Task: estimate the HSE06 result for monoclinic LaAlSe2 (space group Cm) (at 6 GPa) (remark: doubtful).
Answer: calculated smallest direct gap 0.986 eV

Q: What does r2SCAN give for IrCo4 (space group I4/m)?
A: The net moment is 1.65 μB per atom.

Q: What does r2SCAN give for tetragonal Ba2FeTaO6 (space group P4/mmm) (-0.8% biaxial strain in the (001) plane) (remark: not the ground state)?
A: The net moment is 0.47 μB per atom.

Q: What does r2SCAN give for monoclinic Ca2Ag2MnNi7 (space group Pm)?
A: The energy of formation is -0.03 eV per atom.

Q: What does LDA give for rhombohedral ScAl3N4 (space group R3m)?
A: The calculated smallest direct gap is 3.171 eV.

Task: estimate the G0W0+BSE result for monoclinic CaGe4O9 (space group C2).
Answer: refractive index at 589 nm with excitons 1.856

Task: estimate the PET-OMat-S (machine-learned potential) result for Hf6VCrMn8 (space group I4/mmm).
Answer: lowest optical phonon at the zone centre (negative if imaginary) 48.37 cm⁻¹

Q: What does PET-OMat-S (machine-learned potential) give for SnGeSi3 (space group Imm2)?
A: The lowest optical phonon at the zone centre (negative if imaginary) is 65.64 cm⁻¹.